HfTaGaC(0001) slab (P3̄m1) by r²SCAN → adsorption energy of O by r2SCAN -3.834 eV
Mn₂B₃(111) slab (Cmcm), slab: large by r²SCAN → adsorption energy of O by r2SCAN -1.105 eV
Mn₂FeB₂(201) slab (P4/mbm) by r²SCAN → adsorption energy of O by r2SCAN -1.224 eV
SrAg₉Ga₂(210) slab (I4₁/amd) by r²SCAN → adsorption energy of O by r2SCAN -0.591 eV, adsorption energy of OOH by r2SCAN 2.25 eV, adsorption energy of O less that of OOH by r2SCAN -2.84 eV
YZr₃N₄(201) slab (Cmmm), slab: large by r²SCAN → adsorption energy of O by r2SCAN -1.37 eV
V₂MnSi₆(001) slab (C222), slab: large by r²SCAN → adsorption energy of O by r2SCAN -1.04 eV
MgCo4B4 (P42/nmc), (001) surface by r²SCAN → adsorption energy of O by r2SCAN -0.931 eV
YB₁₂(100) slab (Fm3̄m), slab: large by r²SCAN → adsorption energy of O by r2SCAN -1.445 eV
Mn₅Fe(011̄2) slab (P3̄m1), slab: large by r²SCAN → adsorption energy of O by r2SCAN -1.882 eV
Mn₂Fe(001) slab (I4/mmm) by r²SCAN → adsorption energy of O by r2SCAN -1.32 eV, adsorption energy of N by r2SCAN -1.29 eV, adsorption energy of N less that of O by r2SCAN 0.034 eV
TaW₃(110) slab (Fm3̄m) by r²SCAN → adsorption energy of O by r2SCAN -2.151 eV
CaPd₇(111) slab (Fm3̄m) by r²SCAN → adsorption energy of O by r2SCAN 0.55 eV, adsorption energy of CO by r2SCAN -2.32 eV, adsorption energy of O less that of CO by r2SCAN 2.866 eV